First-principles data

Au1 K3 S1 Se1 in R3c; HSE06 (remark: doubtful: it includes the strain energy of another functional's geometry); energy of mixing from K3AuSe2 and K3AuS2 in the R-3c structure 1.892 meV/atom